Na2AgBi (Cmcm)
functional: LDA
mean electron effective mass: 0.13 electron masses

ordered Ba0.2Ca0.8Te (C2/m)
functional: r2SCAN
remark: doubtful
mean electron effective mass: 0.38 electron masses